First-principles data

Task: estimate the r²SCAN+rVV10 result for the reaction Si-H + HF → Si-F + H2 of one molecule with one Si-H bond in non-crystalline SiC hydrogenated to 42 at.% H (cell formula Si40C44H60) (at one 1.5 Å bond picked for a low product, with the attacked Si bonded to 1 H and 3 C, and the leaving H to 1 Si, at the transition state) (remark: the glass is a bond-switching model).
Answer: ν_imag (rest of the glass frozen) 704 cm^-1, distance between the attacked Si and the leaving H 1.80 Å, Si(attacked)–F(molecule) distance 2.16 Å, r(F_mol···H_transferred) 1.29 Å and interatomic distance from the departing H to the transferring H 0.89 Å

Task: estimate the r²SCAN+rVV10 result for the reaction Si-N + H2O → Si-OH + H-N of one molecule with one Si-N bond in Si44N62H26 supercell representing amorphous SiN:H with 20 at% H (at one 1.74 Å bond picked for a low transition state, with the attacked Si bonded to 4 N, and the leaving N to 1 H and 2 Si at angles of 115° and 124° to the bond, at the transition state) (remark: the glass is a bond-switching model; the attacked bond doesn't fully break).
Answer: ν_imag (rest of the glass frozen) 502 cm^-1, distance between the attacked Si and the leaving N 1.88 Å, Si(attacked)–O(molecule) distance 1.86 Å, r(O_mol···H_transferred) 1.07 Å and d(N_leaving–H_transferred) 1.49 Å

Q: What does r²SCAN+rVV10 give for the reaction P-O + HF → P-F + H-O of one molecule with one P-O bond in borophosphosilicate glass (Si28B6P4O75, B:P:Si = 3:2:14) (at one 1.56 Å bond picked for a low transition state, with the attacked P bonded to 4 O, and the leaving O to 1 P and 1 Si at an angle of 147° to the bond, at the transition state) (remark: the glass is a bond-switching model; other bonds change too; the highest of 3 saddles; the H passes by way of another atom; a higher saddle may lie on the way)?
A: The ν_imag (rest of the glass frozen) is 185 cm^-1, the distance between the attacked P and the leaving O is 2.24 Å, the P(attacked)–F(molecule) distance is 1.55 Å, the r(F_mol···H_transferred) is 3.22 Å and the d(O_leaving–H_transferred) is 1.43 Å.

Task: estimate the r²SCAN+rVV10 result for the reaction Si-O + H2O → Si-OH + H-O of one molecule with one Si-O bond in fluorine-doped silicate glass (SiOF) with 7 at% F (Si36F8O68 supercell) (at one 1.62 Å bond picked for a low transition state, with the attacked Si bonded to 1 F and 3 O, and the leaving O to 2 Si at an angle of 135° to the bond, at the transition state) (remark: the glass is a bond-switching model).
Answer: ν_imag (rest of the glass frozen) 829 cm^-1, distance between the attacked Si and the leaving O 2.02 Å, Si(attacked)–O(molecule) distance 1.72 Å, r(O_mol···H_transferred) 1.16 Å and d(O_leaving–H_transferred) 1.26 Å

Q: What does r²SCAN+rVV10 give for the reaction Si-O + H2O → Si-OH + H-O of one molecule with one Si-O bond in amorphous Na2Si2O5 (at one 1.57 Å bond picked for a low transition state, with the attacked Si bonded to 4 O, and the leaving O to 1 Si and 3 Na at angles of 119°, 119° and 120° to the bond, at the transition state) (remark: a learned potential made the glass; other bonds change too; the attacked bond doesn't fully break)?
A: The ν_imag (rest of the glass frozen) is 174 cm^-1, the distance between the attacked Si and the leaving O is 1.64 Å, the Si(attacked)–O(molecule) distance is 2.33 Å, the r(O_mol···H_transferred) is 1.56 Å and the d(O_leaving–H_transferred) is 1.03 Å.

Task: estimate the r²SCAN+rVV10 result for the reaction Si-O + H2 → Si-H + H-O of one molecule with one Si-O bond in HfSiO4 in non-crystalline form (at the top of the reaction barrier for one typical 1.62 Å bond, first shell of attacked Si: 4 O, of departing O: 2 Si, starting angle at O 133°) (remark: a learned potential made the glass).
Answer: ν_imag (rest of the glass frozen) 1021 cm^-1, distance between the attacked Si and the leaving O 1.91 Å, Si–H distance (attacked atom to the molecule's attacking atom) 1.65 Å, distance between the attacking H of the molecule and the transferred H 1.06 Å and d(O_leaving–H_transferred) 1.18 Å

Task: estimate the r²SCAN+rVV10 result for the reaction Hf-O + H2O → Hf-OH + H-O of one molecule with one Hf-O bond in HfAl2O5 in non-crystalline form (at one 2.07 Å bond picked for a low transition state, with the attacked Hf bonded to 7 O, and the leaving O to 2 Al and 1 Hf at angles of 103° and 104° to the bond, at the transition state) (remark: a learned potential made the glass; other bonds change too; the attacked bond doesn't fully break).
Answer: ν_imag (rest of the glass frozen) 830 cm^-1, distance between the attacked Hf and the leaving O 2.01 Å, Hf(attacked)–O(molecule) distance 2.12 Å, r(O_mol···H_transferred) 1.12 Å and d(O_leaving–H_transferred) 1.32 Å

Q: What does r²SCAN+rVV10 give for the reaction Si-O + HF → Si-F + H-O of one molecule with one Si-O bond in amorphous Hf2Si2O5N2 (at one 1.68 Å bond picked as typical, with the attacked Si bonded to 2 O and 2 N, and the leaving O to 1 Si and 2 Hf at angles of 92° and 127° to the bond, at the transition state) (remark: a learned potential made the glass; other bonds change too; the highest of 2 saddles; the attacked bond doesn't fully break; a higher saddle may lie on the way)?
A: The ν_imag (rest of the glass frozen) is 496 cm^-1, the distance between the attacked Si and the leaving O is 1.77 Å, the Si(attacked)–F(molecule) distance is 2.14 Å, the r(F_mol···H_transferred) is 1.14 Å and the d(O_leaving–H_transferred) is 1.25 Å.

Task: estimate the r²SCAN+rVV10 result for the reaction Si-O + HF → Si-F + H-O of one molecule with one Si-O bond in Si4O5N2 in non-crystalline form (at the top of the reaction barrier for one typical 1.59 Å bond, first shell of attacked Si: 4 O, of departing O: 2 Si, starting angle at O 128°) (remark: a learned potential made the glass; the attacked bond doesn't fully break; a higher saddle may lie on the way).
Answer: ν_imag (rest of the glass frozen) 476 cm^-1, distance between the attacked Si and the leaving O 1.70 Å, Si(attacked)–F(molecule) distance 1.87 Å, r(F_mol···H_transferred) 1.34 Å and d(O_leaving–H_transferred) 1.08 Å

Q: What does r²SCAN+rVV10 give for the reaction In-O + H2O → In-OH + H-O of one molecule with one In-O bond in InGaZnO4 in non-crystalline form (at one 2.27 Å bond picked as typical, with the attacked In bonded to 6 O, and the leaving O to 2 Ga, 1 Zn and 1 In at angles of 95°, 96° and 96° to the bond, at the transition state) (remark: a learned potential made the glass; other bonds change too; the attacked bond doesn't fully break; a higher saddle may lie on the way)?
A: The ν_imag (rest of the glass frozen) is 771 cm^-1, the distance between the attacked In and the leaving O is 2.18 Å, the In(attacked)–O(molecule) distance is 2.69 Å, the r(O_mol···H_transferred) is 1.24 Å and the d(O_leaving–H_transferred) is 1.22 Å.

Task: estimate the r²SCAN+rVV10 result for the reaction Si-O + NH3 → Si-NH2 + H-O of one molecule with one Si-O bond in organosilica glass (SiCOH) with Si:CH3 = 3:1 (model composition Si30C10O55H30) (at the top of the reaction barrier for one typical 1.62 Å bond, first shell of attacked Si: 4 O, of departing O: 2 Si, starting angle at O 137°) (remark: the glass is a bond-switching model).
Answer: ν_imag (rest of the glass frozen) 337 cm^-1, distance between the attacked Si and the leaving O 2.06 Å, Si(attacked)–N(molecule) distance 1.84 Å, r(N_mol···H_transferred) 1.42 Å and d(O_leaving–H_transferred) 1.09 Å

Task: estimate the r²SCAN+rVV10 result for the reaction Si-CH3 + H2S → Si-SH + CH4 of one molecule with one Si-CH3 bond in amorphous carbon-doped silicon oxide (SiCOH) with a methyl/Si molar ratio of two thirds (represented by Si27C18O45H54) (at one 1.84 Å bond picked for a low product, with the attacked Si bonded to 3 O and 1 C, and the leaving C to 3 H and 1 Si at angles of 110°, 111° and 111° to the bond, at the transition state) (remark: the glass is a bond-switching model).
Answer: ν_imag (rest of the glass frozen) 622 cm^-1, distance between the attacked Si and the leaving C 2.14 Å, Si(attacked)–S(molecule) distance 2.51 Å, r(S_mol···H_transferred) 1.84 Å and d(C_leaving–H_transferred) 1.27 Å

Task: estimate the r²SCAN+rVV10 result for the reaction Zr-O + NH3 → Zr-NH2 + H-O of one molecule with one Zr-O bond in ZrO2 in non-crystalline form (at one 2.18 Å bond picked for a low product, with the attacked Zr bonded to 6 O, and the leaving O to 4 Zr at angles of 100°, 103° and 106° to the bond, at the transition state) (remark: a learned potential made the glass; other bonds change too; the attacked bond doesn't fully break).
Answer: ν_imag (rest of the glass frozen) 1245 cm^-1, distance between the attacked Zr and the leaving O 2.20 Å, Zr(attacked)–N(molecule) distance 2.41 Å, r(N_mol···H_transferred) 1.31 Å and d(O_leaving–H_transferred) 1.26 Å

Q: What does r²SCAN+rVV10 give for the reaction Si-N + H2 → Si-H + H-N of one molecule with one Si-N bond in non-crystalline SiCN hydrogenated to 39 at.% H (cell formula Si36N22C28H54) (at one 1.73 Å bond picked as typical, with the attacked Si bonded to 2 N and 2 C, and the leaving N to 1 H and 2 Si at angles of 121° and 123° to the bond, at the transition state) (remark: the glass is a bond-switching model)?
A: The ν_imag (rest of the glass frozen) is 1039 cm^-1, the distance between the attacked Si and the leaving N is 1.88 Å, the Si–H distance (attacked atom to the molecule's attacking atom) is 1.82 Å, the distance between the attacking H of the molecule and the transferred H is 1.22 Å and the d(N_leaving–H_transferred) is 1.16 Å.

Q: What does r²SCAN+rVV10 give for the reaction Si-O + HCl → Si-Cl + H-O of one molecule with one Si-O bond in amorphous SiO2 (at one 1.62 Å bond picked as typical, with the attacked Si bonded to 4 O, and the leaving O to 2 Si at an angle of 142° to the bond, at the transition state) (remark: a learned potential made the glass)?
A: The ν_imag (rest of the glass frozen) is 31 cm^-1, the distance between the attacked Si and the leaving O is 1.91 Å, the Si(attacked)–Cl(molecule) distance is 2.39 Å, the r(Cl_mol···H_transferred) is 1.82 Å and the d(O_leaving–H_transferred) is 1.03 Å.

Q: What does r²SCAN+rVV10 give for the reaction Si-C + H2 → Si-H + H-C of one molecule with one Si-C bond in amorphous SiBCN containing 8 atomic percent hydrogen (modeled as Si28B24N54C8H10) (saddle-point configuration for scission of one 1.96 Å bond selected as typical, 3 N and 1 C on the attacked Si, 1 B and 3 Si on the outgoing C, whose other bonds start at 80°, 108° and 134° to it) (remark: the glass is a bond-switching model; other bonds change too)?
A: The ν_imag (rest of the glass frozen) is 378 cm^-1, the distance between the attacked Si and the leaving C is 2.33 Å, the Si–H distance (attacked atom to the molecule's attacking atom) is 1.71 Å, the distance between the attacking H of the molecule and the transferred H is 0.85 Å and the d(C_leaving–H_transferred) is 1.55 Å.

Task: estimate the r²SCAN+rVV10 result for the reaction Si-H + H2 → Si-H + H2 of one molecule with one Si-H bond in silicon (amorphous, hydrogenated, 10 at.% H, cell formula H12Si108) (at one 1.5 Å bond picked for a low transition state, with the attacked Si bonded to 1 H and 3 Si, and the leaving H to 1 Si, at the transition state) (remark: a learned potential made the glass; other bonds change too; the highest of 2 saddles; a higher saddle may lie on the way).
Answer: ν_imag (rest of the glass frozen) 537 cm^-1, distance between the attacked Si and the leaving H 1.73 Å, Si–H distance (attacked atom to the molecule's attacking atom) 3.11 Å, distance between the attacking H of the molecule and the transferred H 1.41 Å and interatomic distance from the departing H to the transferring H 0.87 Å

Q: What does r²SCAN+rVV10 give for the reaction La-O + H2O → La-OH + H-O of one molecule with one La-O bond in LaAlO3 in non-crystalline form (at one 2.5 Å bond picked for a low transition state, with the attacked La bonded to 6 O, and the leaving O to 1 Al and 3 La at angles of 91°, 111° and 141° to the bond, at the transition state) (remark: a learned potential made the glass; other bonds change too; the attacked bond doesn't fully break)?
A: The ν_imag (rest of the glass frozen) is 302 cm^-1, the distance between the attacked La and the leaving O is 3.13 Å, the La(attacked)–O(molecule) distance is 2.51 Å, the r(O_mol···H_transferred) is 1.15 Å and the d(O_leaving–H_transferred) is 1.32 Å.

Task: estimate the r²SCAN+rVV10 result for the reaction Ca-O + H2O → Ca-OH + H-O of one molecule with one Ca-O bond in amorphous CaMgSi2O6 (at one 2.24 Å bond picked for a low transition state, with the attacked Ca bonded to 5 O, and the leaving O to 1 Si, 1 Mg and 1 Ca at angles of 99° and 107° to the bond, at the transition state) (remark: a learned potential made the glass; other bonds change too; the attacked bond doesn't fully break).
Answer: ν_imag (rest of the glass frozen) 464 cm^-1, distance between the attacked Ca and the leaving O 2.43 Å, Ca(attacked)–O(molecule) distance 2.28 Å, r(O_mol···H_transferred) 1.38 Å and d(O_leaving–H_transferred) 1.11 Å

Q: What does r²SCAN+rVV10 give for the reaction Si-N + NH3 → Si-NH2 + H-N of one molecule with one Si-N bond in Si3N4 in non-crystalline form (in the activated complex formed at one typical 1.74 Å bond, where the attacked Si has 4 N ligands and the departing N binds 3 Si at 118° and 124° to that bond) (remark: a learned potential made the glass; other bonds change too; the highest of 2 saddles; the attacked bond doesn't fully break; a higher saddle may lie on the way)?
A: The ν_imag (rest of the glass frozen) is 441 cm^-1, the distance between the attacked Si and the leaving N is 1.83 Å, the Si(attacked)–N(molecule) distance is 2.72 Å, the r(N_mol···H_transferred) is 1.59 Å and the d(N_leaving–H_transferred) is 1.12 Å.

Q: What does r²SCAN+rVV10 give for the reaction Al-O + H2O → Al-OH + H-O of one molecule with one Al-O bond in MgAl2O4 in non-crystalline form (transition state at one 1.83 Å bond chosen for its low TS energy, attacked Al coordinated by 4 O, leaving O by 3 Al at 112° and 131° to that bond) (remark: a learned potential made the glass; other bonds change too)?
A: The ν_imag (rest of the glass frozen) is 258 cm^-1, the distance between the attacked Al and the leaving O is 3.10 Å, the Al(attacked)–O(molecule) distance is 2.09 Å, the r(O_mol···H_transferred) is 1.00 Å and the d(O_leaving–H_transferred) is 1.67 Å.

Task: estimate the r²SCAN+rVV10 result for the reaction Ti-O + H2O → Ti-OH + H-O of one molecule with one Ti-O bond in TiO2 in non-crystalline form (at one 1.82 Å bond picked for a low product, with the attacked Ti bonded to 5 O, and the leaving O to 2 Ti at an angle of 146° to the bond, at the transition state) (remark: a learned potential made the glass; other bonds change too; the attacked bond doesn't fully break).
Answer: ν_imag (rest of the glass frozen) 295 cm^-1, distance between the attacked Ti and the leaving O 2.14 Å, Ti(attacked)–O(molecule) distance 2.10 Å, r(O_mol···H_transferred) 1.12 Å and d(O_leaving–H_transferred) 1.30 Å

Q: What does r²SCAN+rVV10 give for the reaction Si-N + HF → Si-F + H-N of one molecule with one Si-N bond in Si2N2O in non-crystalline form (at one 1.75 Å bond picked as typical, with the attacked Si bonded to 1 O and 3 N, and the leaving N to 3 Si at angles of 87° and 134° to the bond, at the transition state) (remark: a learned potential made the glass; other bonds change too; the highest of 3 saddles)?
A: The ν_imag (rest of the glass frozen) is 711 cm^-1, the distance between the attacked Si and the leaving N is 1.80 Å, the Si(attacked)–F(molecule) distance is 2.57 Å, the r(F_mol···H_transferred) is 1.14 Å and the d(N_leaving–H_transferred) is 1.41 Å.

Task: estimate the r²SCAN+rVV10 result for the reaction Si-O + HF → Si-F + H-O of one molecule with one Si-O bond in a-SiO2 (1 OH per 6 Si, Si36O75H6 supercell) (at the top of the reaction barrier for one typical 1.62 Å bond, first shell of attacked Si: 4 O, of departing O: 2 Si, starting angle at O 131°) (remark: the glass is a bond-switching model; the attacked bond doesn't fully break).
Answer: ν_imag (rest of the glass frozen) 416 cm^-1, distance between the attacked Si and the leaving O 1.74 Å, Si(attacked)–F(molecule) distance 2.01 Å, r(F_mol···H_transferred) 1.30 Å and d(O_leaving–H_transferred) 1.11 Å